Simulation summary

## PdSr2, (001) thin film, film thickness ~10 Å
SOGGA results
E_vac − EF: 2.37 eV

## Rh2Sb (Pnma)
DFT-r2SCAN results
formation energy from the elements: -0.37 eV/atom

## PtFeMnTi (F-43m), (110) face, 8.5 Å thick
AM05 results
remark: doubtful: it includes the strain energy of another functional's geometry
surface energy per unit area: 2.43 J/m²

## Ni4AuAl3 (P4/mmm), neutral Ni vacancy, 32-atom cell
DFT-r2SCAN results
average displacement of first-nearest-neighbor atoms away from the defect site: -0.018 Å
max. displacement of host atoms: 0.119 Å